Calculations on the point defect Zr_Ge in As3Be2Ge2P in C2, No. 5 with the study of a defect in HSE06 (with r2SCAN's lattice and size correction) yield an E_A − E_VBM of the defect (HSE06) of 1.32 eV and a HSE06 trap depth of the deepest defect level, relative to the nearest band edge of 0.00 eV.